AlGeSe3 (0001) surface [No. 162]
functional: r2SCAN+D4
surface energy: 0.1 J/m²

EuGd2Te4 (111) surface [No. 10]
functional: DFT (r2SCAN)
ionization energy: 4.1 eV

Bi3InSe6 [No. 160]
functional: r2SCAN's bands fitted to HSE06's (with spin-orbit coupling)
band gap of the bands used, in HSE06 with spin-orbit coupling: 0.07 eV

Cu2CdSiTeS3 [No. 31], temperature: 300
functional: DFT (r2SCAN)
lattice thermal conductivity along c at 300 K by the Boltzmann equation in r2SCAN: 3.61 W/(m K)

Li2MgSnS4 [No. 82]
functional: hybrid DFT (HSE06)
computed least direct gap: 3.62 eV

KCu3Te3 [No. 148]
functional: DFT (r2SCAN)
magnetic moment: 0.0 μB per atom

Mg2Ga2Se2S3 [No. 164]
functional: r2SCAN+rVV10
formation energy: -1.2 eV per atom

Fe3Ni (0001) surface [No. 194]
functional: DFT (r2SCAN)
work function: 5.0 eV

TlAc3O6 [Cmc21]
functional: DFT (r2SCAN)
density: 8.87 g/cm³
energy above competing phases: -22 meV/atom
cohesive energy: 5.90 eV/atom

ZnMnFe4O8 [No. 216]
functional: r2SCAN+U
largest atomic moment: 4.00 μB
magnetisation: 1.14 T
lead of parallel spins over the best other order: -113 meV per magnetic atom
measured: Mn0.5Zn0.5Fe2O4 (alloy, Fd-3m): saturation magnetisation 0.25 T (ceramic)

Hf4BN3 [R-3m], spin-orbit: if heavy
functional: Eliashberg theory (on r2SCAN's linear response, with PBEsol's spin-orbit correction)
coherence length without defects in r2SCAN, with any correction for spin-orbit coupling: 79 nm
spread of the superconducting gap over the Fermi surface in r2SCAN, with any correction for spin-orbit coupling: 76 %
product of λ and the phonons' mean square energy in r2SCAN, with any correction for spin-orbit coupling: 973 meV²

Pd2Zn [No. 139]
functional: DFT (r2SCAN)
magnetic moment: 0.0 μB per atom

NbMnB3 [No. 63]
functional: DFT-PBEsol
largest spin polarisation along any direction of a current that phonons alone scatter: 0.00 %
size of the mean spin polarisation of a current that phonons alone scatter: 0.00 %
phonon-limited resistivity at 300 K along the best direction: 12.11 μΩ cm

Mg2ZnO3 [No. 71], temperature: 300, bands: hse06, carriers: electrons, doping: 19
functional: AMSET (r2SCAN's bands fitted to HSE06's, without spin-orbit coupling)
Seebeck coefficient with 10¹⁹ electrons per cm³ at 300 K by AMSET: -126 μV/K
peak power factor with electrons at 300 K by AMSET: 3.5 μW/(cm K²)
peak power factor with electrons at 300 K by AMSET along the best axis: 3.6 μW/(cm K²)
ratio of the best axis's peak power factor with electrons at 300 K by AMSET to the worst axis's at that doping: 1.0
peak figure of merit with electrons at 300 K for an assumed lattice: 0.10

Ca3AsN [No. 62]
functional: r2SCAN+rVV10
lattice thermal conductivity in its best direction at 300 K by the Boltzmann equation in r2SCAN: 2.44 W/(m K)

Hf8C3N2 [No. 166]
functional: DFT (r2SCAN)
width of the hyperbolic range of photon energy: 0.00 eV
chroma C*: 10
lightness L*: 76.2
redness a*: -4
yellowness b*: 9
least plasma energy over polarisations: 3.01 eV